| Compound | System | Functional | Result |
|---|---|---|---|
| the gas-phase reaction Ru(C2H5)Cp(CO)2 + Si(OH)(OSiH3)3 → Ru(OSi(OSiH3)3)Cp(CO)2 + C2H6 | second reactant: a molecular model of a lone silanol; surface modeled: silica | ωB97X-D3(BJ) | bond length r(Ru–C) (reactant 1, reacting bond) 2.13 Å; Ru-C Mayer BO (reacting bond, reactant 1) 0.91; Hirshfeld stockholder charge of the first reactant's ruthenium atom 0.33 e; length of the reacting H–O bond in the second reactant 0.96 Å; H–O Mayer bond order in the second reactant (reacting bond) 0.93 |
| the transition state of the gas-phase protolysis Ru(CH2CHCH2)2(cod) + N2H4 → Ru(CH2CHCH2)(NH2NH)(cod) + CH3CHCH2 | singlet path; cod: 1,5-cyclooctadiene | ωB97X-D3(BJ) | length of the breaking Ru–C bond 2.45 Å; Mayer bond index of the breaking Ru···C bond 0.63; length of the breaking H–N bond 1.42 Å; Mayer bond index of the breaking H···N bond 0.32; forming Ru–N bond length 2.09 Å; Mayer bond order between the bond-forming Ru and N atoms 0.64 |
| gas-phase reaction Ru(cyclo[CHCHCHCHN])(EtCp) + SiH(OSiH3)3 → RuH(cyclo[CHCHCHCHN]) + Si(OSiH3)3(cyclo[C(CH2CH3)CHCHCHCH]) | second reactant: a molecular model of a hydride; surface modeled: silica | ωB97X-D3(BJ) | bond length r(Ru–C) (reactant 1, reacting bond) 2.16 Å; Ru-C Mayer BO (reacting bond, reactant 1) 2.51; Hirshfeld stockholder charge of the first reactant's ruthenium atom 0.31 e; length of the reacting Si–H bond in the second reactant 1.47 Å; Si–H Mayer bond order in the second reactant (reacting bond) 0.97; Hirshfeld atomic charge of Si at the reaction center in reactant 2 0.56 e |
| the reactant complex of the gas-phase reaction Ru(cyclo[CHCHCHCHN])(EtCp) + C6H5OH → Ru(OC6H5)(cyclo[CHCHCHCHN]) + EtCpH | singlet; second reactant: a molecular model of a phenolic hydroxyl; surface modeled: an oxidised carbon mask, or a resist; EtCpH: 1-ethylcyclopentadiene | ωB97X-D3(BJ) | d(Ru–C) for the bond broken by the reaction 2.15 Å; Mayer bond order for the ruthenium–carbon bond that undergoes cleavage in the reaction 2.54; d(H–O) for the bond broken by the reaction 0.99 Å; Mayer bond order for the hydrogen–oxygen bond that undergoes cleavage in the reaction 0.95; r(Ru–O) for the bond made in the reaction 4.30 Å; Ru-O Mayer bond order (bond formed by the reaction) 0.00 |